Simulation summary

Calculations on SmMnSbO [P4/nmm] with r²SCAN yield a magnitude of the Mn spin magnetic moment with spin-orbit coupling, excluding 4f moments of 4.01 μ_B.

With r²SCAN+rVV10, we obtain for Cs2Pm2US6 [C2/m] a magnitude of the U spin magnetic moment with spin-orbit coupling, excluding 4f moments of 1.80 μ_B.

Calculations on Tl3Tm3NpS8 [R-3m] with r²SCAN+rVV10 yield a magnitude of the Np spin magnetic moment with spin-orbit coupling, excluding 4f moments of 2.80 μ_B.

With r²SCAN+rVV10, we obtain for Rb2Tb2NpS6 [C2/m] a magnitude of the Np spin magnetic moment with spin-orbit coupling, excluding 4f moments of 2.79 μ_B.